DFT results

At the HSE06 hybrid DFT level, interstitial vanadium (V, which isn't a vacancy) in diamond-cubic Ge (Fd-3m) (at the measured lattice, charge +2, spin 3/2, about Td symmetry, nucleus: V with 10 Ge at 2.58 to 2.86 Å, part of the defect and with the most spin) (remark: not checked against measurements) shows a CQ(⁵¹V) of 0.00 MHz.
At the PBEsol on HSE06 geometries level, Cl on the C site complexed with vanadium on the Si site in 4H-silicon carbide (P63mc) (4H polytype, charge -1, spin 3/2, on the hexagonal site of C and the hexagonal site of Si, about Cs symmetry, nucleus: V with 3 C at 1.99 to 2.00 Å and 1 Cl at 2.34 Å, part of the defect and with the most spin) (remark: not checked against measurements) shows a CQ(⁵¹V) of -0.53 MHz.
According to r2SCAN on HSE06 geometries, vanadium on the Hf site in monoclinic hafnium dioxide (P21/c) (charge +2, spin 1/2, about C1 symmetry, nucleus: V with 6 O at 1.73 to 2.25 Å, part of the defect, 2.85 Å from the atom with the most spin) (remark: not checked against measurements; a lower, rearranged state exists) has a CQ(⁵¹V) of -3.03 MHz.